Computed values

With PBEsol, we obtain for Fe₃CoPdNi [#156] a unit cell dimension a of 4.024 Å, a c of 4.997 Å, a density of 9.280 g/cc and a ⟨d_NN⟩ of 2.403 Å. With r2SCAN+rVV10, we obtain for MgMnSn₂O₆ [#146] a maximum local spin moment of 4.336 μ_B.